Simulation summary

When ScGaSi₂O₇ (#5) (under 15 GPa) is calculated with DFT-PBEsol, the lattice parameter a is 6.223 Å, the b-axis length is 7.960 Å, the c-axis length is 4.533 Å, the ρ_calc is 4.257 g/cm^3, the average nearest-neighbor distance ⟨dNN⟩ is 1.679 Å and the smallest first-neighbour distance of gallium is 1.911 Å. We ran DFT-PBE on InGa₂N₃ (#146) (under biaxial strain of +2.4% in the (0001) plane) and found that its lattice parameter a is 5.925 Å, its c-axis length is 16.09 Å, its ρ_calc is 6.032 g/cm^3, its average nearest-neighbor distance ⟨dNN⟩ is 2.018 Å, its smallest first-neighbour distance of gallium is 1.965 Å and its longest Ga–neighbour distance in the first coordination sphere is 2.079 Å.